Simulation summary

| crystal | system | method | remark | lattice relaxation energy in charge state +1, starting from the relaxed structure of charge state 0 [eV] | Huang–Rhys factor on the q = +1 potential energy surface, starting from the q = 0 structure | effective harmonic phonon energy of the q = +1 potential energy curve in the +1/0 configuration coordinate diagram [meV] | lattice relaxation energy in charge state 0, starting from the relaxed structure of charge state +1 [eV] | Huang–Rhys factor on the q = 0 potential energy surface, starting from the q = +1 structure | effective harmonic phonon energy of the q = 0 potential energy curve in the +1/0 configuration coordinate diagram [meV] |
|---|---|---|---|---|---|---|---|---|---|
| monoclinic HfO2 | substitutional carbon on the oxygen site, 3-fold Hf-coordinated O site, mean distance 2.08 Å, total magnetic moment 1 μB for q = +1 and 0 μB for q = 0, metastable configuration for q = 0 | DFT (r2SCAN) | it has rearranged away from the named sites; one charge is never the lowest (negative U); such values missed their lab check | 1.38 | 61 | 19 | 1.28 | 41 | 26 |